Calculated properties

compound	space group	case	method	remark	result
Sc$_2$TiSiO$_7$	Cm, no. 8	-	DFT (PBEsol)	-	a 6.402 Å; unit cell dimension b 8.669 Å; lattice parameter c 4.952 Å; mass per unit volume 3.429 g cm⁻³; mean NN distance 1.778 Å; angle β between the conventional lattice vectors a and c 101.7 deg
Cu$_4$SnN$_4$ (copper tin nitride)	P-43m, no. 215	-	DFT (PBE)	-	a 4.808 Å
(11-20) SnGeSTe surface	R3m, no. 160	8.3 Å thick	r²SCAN+rVV10	doubtful: it includes the strain energy of another functional's geometry	surface formation energy 0.31 J/m^2
(100) LiSiNO surface	Pca2$_1$, no. 29	7.8 Å thick	WC	-	computed energy gap 3.56 eV